First-principles data

aluminum nitride (P6<sub>3</sub>mc), ordered Ge-for-Al substitution (1 per 8 Al sites), wurtzite phase, neutral Al<sub>7</sub>GeN<sub>8</sub> cell with P3m1 symmetry, under uniaxial tensile stress in the [0001] direction | RPBE | true stress σ at a tensile strain of 1% 2.46 GPa | true stress σ at a tensile strain of 2.5% 6.22 GPa | true stress σ at a tensile strain of 5% 12.4 GPa | true stress σ at a tensile strain of 7.5% 18.1 GPa | true stress σ at a tensile strain of 10% 22.9 GPa | true stress σ at a tensile strain of 12.5% 25.9 GPa
gas-phase conversion of SiCl(CH<sub>3</sub>)<sub>3</sub> to Si(CH<sub>3</sub>)<sub>3</sub>(OCHO) via protonolysis by HCOOH with release of HCl | ωB97X-D3(BJ) | internuclear separation of the reacting Si–Cl bond in the first reactant 2.08 Å | MBO of the reacting Si–Cl bond in reactant 1 1.09 | first reactant's Hirshfeld charge on silicon 0.39 e | d(H–O) of the reacting bond in the second reactant 0.97 Å | H–O Mayer bond order in the second reactant (reacting bond) 0.95